crystal & system & theory & Ga–As(leaving group) Wiberg bond index & partial charge on the central Ga from IAO population analysis [e] & q$_{IAO}$(leaving As) [e] & Ga-F WBO (newly formed bond) \\
\hline
the second intermediate in the aqueous cleavage of the Ga-As bond of Ga(OH)2(H2O)-AsH2 (a cluster model of GaAs) by HF & 2 further explicit waters, etchant at 1 mol/L, a path on which the metal first binds the new group; at this point: with the bond whole and a new group other than water on the metal & ωB97M-V/SMD//B3LYP-D4 & 0.42 & 1.26 & 0.28 & 0.53 \\